Calculated properties

formula	symmetry	case	theory	remark	total energy with respect to the R3m-ordered phase [meV/atom]
AsLaSeSr	P2/m, No. 10	-	DFT-PBEsol	-	11.98
Ge3PbTe4	Cm, No. 8	-	DFT-r2SCAN	-	-9.471
Cu3PtRuTa	Cm, No. 8	ordered, space group Cm, 42% unlike pairs	DFT-HSE06	doubtful: it includes the strain energy of another functional's geometry	1.742
Pb7Se3Te4	R-3m, No. 166	ordered, space group R-3m, 14% unlike pairs	DFT-r2SCAN	-	0.459
AgCo3NbNi	Cc, No. 9	-	DFT-HSE06	doubtful: it includes the strain energy of another functional's geometry	-1.638
Au2InSn	Pm, No. 6	ordered, space group Pm, 0% unlike pairs	PET-OMat-S (machine-learned potential)	-	6.975
ordered Mg0.5Cd0.25Zn0.25S	Cm, No. 8	Cm ordered phase	r²SCAN0	doubtful: it includes the strain energy of another functional's geometry	-10.45
TaTiNbW4Cr	R-3m	R-3m order with 0% unlike pairs	AM05	doubtful: it includes the strain energy of another functional's geometry	0.552
Rb3K2CuAsP	R-3m	R-3m order with 0% unlike pairs	DFT (LDA)	doubtful: it includes the strain energy of another functional's geometry	0.577
AsAuCs5P	R-3m, No. 166	ordered, space group R-3m, 0% unlike pairs	DFT-HSE06	-	0.932
AsBePRb4	P1, No. 1	-	DFT-HSE06	-	0.268